## ordered Zn$_{0.75}$Cd$_{0.25}$Br$_2$, two-dimensional (2D) nanosheet
HSE06 hybrid DFT results
computed smallest valence-to-conduction band gap at the same k-point: 4.773 eV

## V$_2$TaNbS$_8$ in C2/m, monoclinic
optB88-vdW results
N(E) within ~0.4 eV of E$_F$: 0.747 states/eV per atom

## Cd$_6$RuPtC$_2$ in P4/mmm, tetragonal
r2SCAN meta-GGA results
N(E) within ~0.2 eV of E$_F$: 0.435 states/eV per atom
spin polarisation near the Fermi level: -26.96 %
maximum site-projected spin moment: 1.451 μ_B

## Ta$_2$O$_5$ in Pmm2, orthorhombic, (001) in-plane biaxial strain of -3%, no out-of-plane cell relaxation
PET-OMAD-S+D3(BJ) (machine-learned potential) results
strain-induced change in total energy: 33.10 meV/atom
⟨σ$_∥$⟩ (tension positive): -15.23 GPa

## B1 InN
r2SCAN+SOC results
ν$_H$: 0.255
v$_L$ (polycrystal): 6.318 km s⁻¹
v$_t$ (polycrystal): 3.622 km s⁻¹
Debye temperature from elastic constants: 514.6 K
experimental value: InN (P63mc): Debye temperature = 660 K (298 K)

## CrWN$_2$ in P$\bar{3}$m1, trigonal, uniaxial [0001] strain of -2%
SevenNet-l3i5 (machine-learned potential) results
strain-induced change in total energy: 10.12 meV/atom
uniaxial tensile stress (negative in compression): -16.57 GPa

## antifluorite Na$_2$Se in Fm$\bar{3}$m, cubic
DFT (PBEsol) results
lattice constant a: 6.762 Å
crystal density: 2.685 g/cm3
mean nearest-neighbor separation: 2.928 Å
shortest Na–neighbor distance in the first coordination shell: 2.928 Å
maximum first-shell bond length around sodium: 2.928 Å
experimental value: a = 6.823 Å (antifluorite), density = 2.625 g/cm³ (C1)

## MgHgS2 in P-4m2, -2.4% biaxial strain in the (001) plane
DFT (PBE) results
V/N: 24.5 Å^3/atom

## ordered AlP$_{0.2}$As$_{0.8}$ in Cm, monoclinic
DFT (PBEsol) results
E$_f$: -0.46 eV/atom

## ordered SnS$_{1.5}$Se$_{0.5}$ in P3m1, trigonal
GW (G0W0@PBE) results
computed smallest valence-to-conduction band gap at the same k-point: 1.922 eV

## ordered Ta$_{0.75}$Nb$_{0.25}$C in R$\bar{3}$m, rhombohedral
DFT-LDA results
E$_f$: -0.66 eV/atom

## ordered MoS$_{1.5}$Se$_{0.5}$ in P3m1, trigonal, uniaxial [1$\bar{1}$00] strain of +2.4%
DFT-LDA results
V/N: 17.8 Å^3/atom

## L12 Pt$_3$Mn in Pm$\bar{3}$m, cubic, AFM, alternating (110) planes
DFT (PBE) results
crystal density: 17.55 g/cm3
mean nearest-neighbor separation: 2.777 Å

## alpha-quartz SiO$_2$ in P3$_2$21, trigonal, (0001) in-plane biaxial strain of +1%, no out-of-plane cell relaxation
Tersoff (force field) results
strain-induced change in total energy: 1.361 meV/atom
⟨σ$_∥$⟩ (tension positive): 1.592 GPa

## GeSi$_2$ in Imma, orthorhombic
DFT (PBEsol) results
direction-averaged hole mass m$_h$ (harmonic mean): 0.171 m_0

## CoNiC2 in No. 38
DFT (PBE) results
crystal density: 7.282 g/cm3
mean nearest-neighbor separation: 1.703 Å
lattice constant a: 2.533 Å
length of lattice vector b: 3.674 Å
cell length c: 6.941 Å
d$_{avg}$ (Ni site to first-shell neighbours): 1.905 Å